DFT results

Task: estimate the DFT (r2SCAN) result for InO₃Y (space group Pnma).
Answer: formation enthalpy -2.82 eV/atom